| Formula | Space group | Theory | Bulk modulus [GPa] | observed |
|---|---|---|---|---|
| monoclinic Ac2Te3S2 | C2 | DFT (r2SCAN) | 30 | - |
| trigonal RuFe2Te6 | P-31m | DFT (r2SCAN) | 101 | - |
| rhombohedral AlSc3B4N2 | R-3m | DFT (r2SCAN) | 209 | - |
| cubic Rh6Zr2B | Fm-3m | DFT (r2SCAN) | 237 | - |
| rhombohedral TiCrBiPbO6 | R3 | r2SCAN+U | 150 | - |
| orthorhombic HgSrBaGe | Imma | DFT (r2SCAN) | 32 | - |
| cubic AuRuMgSc | F-43m | DFT (PBEsol) | 129 | - |
| monoclinic MgCa3B8O16 | P2_1 | DFT (r2SCAN) | 170 | - |
| cubic Be4PdLi | F-43m | DFT (r2SCAN) | 119 | - |
| tetragonal Ti4MgN5 | I4/m | DFT (PBEsol) | 273 | - |
| orthorhombic Sc3CaO5 | Cmcm | DFT (r2SCAN) | 165 | - |
| tetragonal La2O2Te | I4/mmm | r2SCAN+rVV10 | 75 | - |
| rhombohedral KOCN | R3m | DFT (r2SCAN) | 19 | - |
| orthorhombic PdCaO3 | Cmcm | r2SCAN+rVV10 | 168 | - |
| cubic Ac3NaGeTe3 | Pm-3m | r2SCAN+rVV10 | 48 | - |
| tetragonal Be2SiO4 | I-42m | DFT (r2SCAN) | 156 | Be2SiO4 (phenacite, R-3): bulk modulus 212.8 GPa (single crystal, 298 K, adiabatic) |
| monoclinic Ru2Ba3O10 | Cm | DFT (r2SCAN) | 41 | - |
| Ti3Mo4C7 | P3m1 | DFT (r2SCAN) | 316 | - |
| cubic GeSi4Se6 | F-43m | DFT (r2SCAN) | 37 | - |
| tetragonal SrLi2SiTe4 | I-42m | r2SCAN+rVV10 | 30 | - |
| tetragonal WGeSi | P4/nmm | DFT (PBEsol) | 201 | - |
| Ba2CuMoO6 | Cmc21 | r2SCAN+U | 100 | - |
| tetragonal MoNb2Ge2 | P4/mbm | DFT (r2SCAN) | 198 | - |
| hexagonal Hf3Te4 | P6_3/m | r2SCAN+rVV10 | 56 | - |